Computed values

formula, symmetry, system, theory, remark, result
Rh2CuPb, Fm-3m, -, r²SCAN-L, -, DOS within ~0.2 eV of E_F 0.413 states/eV per atom; Fermi-surface average of v_F 4.953 10⁵ m/s
VZrCN, #166, -, vdW-DF-cx, -, DOS within ~0.2 eV of E_F 0.481 states/eV per atom
InCu2Sn4, R-3m, +1% biaxial strain in the (11-20) plane, PBEsol, -, DOS within ~0.2 eV of E_F 0.396 states/eV per atom; strain energy 0.987 meV per atom; mean in-plane stress σ_∥ (positive = tensile) 0.751 GPa
Y2ZrZn, #99, -, r²SCAN+SOC, -, DOS within ~0.2 eV of E_F 1.341 states/eV per atom; Fermi-surface average of v_F 1.984 10⁵ m/s
B19 MoIr, Pmma, +2% biaxial strain in the (001) plane, LDA, -, DOS within ~0.2 eV of E_F 0.677 states/eV per atom; Fermi-surface average of v_F 5.731 10⁵ m/s
Sr2PtAu, #38, -, PBEsol, -, DOS within ~0.2 eV of E_F 0.384 states/eV per atom; Fermi-surface average of v_F 6.007 10⁵ m/s
Sn3Si4C3, #160, +3% equibiaxial strain in (0001), HISS, doubtful, DOS within ~0.2 eV of E_F 0.046 states/eV per atom; strain energy 21.56 meV per atom
Ti5Ga, #65, +2% strain applied along the [001] axis, PBEsol, -, DOS within ~0.2 eV of E_F 1.276 states/eV per atom; strain energy 1.682 meV per atom; uniaxial stress (tension positive) 1.519 GPa
Ag2CuIn, F-43m, -, r2SCAN, -, DOS within ~0.2 eV of E_F 0.258 states/eV per atom; Fermi-surface average of v_F 13.72 10⁵ m/s; unscreened plasma energy averaged over polarisation directions 8.725 eV; ρ × λ (directional average) 8.955 10⁻¹⁶ Ω m²
Zr4CN2, #119, -, HSEsol, -, DOS within ~0.2 eV of E_F 0.490 states/eV per atom
La4Pd2Zn2BC, #139, -1.2% strain applied along the [100] axis, r2SCAN, -, DOS within ~0.2 eV of E_F 0.580 states/eV per atom; strain energy 0.563 meV per atom; uniaxial stress (tension positive) -0.627 GPa
In4NSb3, #156, -, PBEsol, -, DOS within ~0.2 eV of E_F 0.218 states/eV per atom
Ge3S2Se2Te2, #156, lattice parameters set to Sn3S2Se2Te2 values, r²SCAN+rVV10, -, DOS within ~0.2 eV of E_F 0.401 states/eV per atom
TiNb2Ru3, P4/mmm, -, r2SCAN, -, DOS within ~0.2 eV of E_F 0.929 states/eV per atom
Ta2C, P-31m, -, LAK, -, DOS within ~0.2 eV of E_F 0.300 states/eV per atom
MgIn2, P-62m, -, LDA, doubtful, DOS within ~0.2 eV of E_F 0.456 states/eV per atom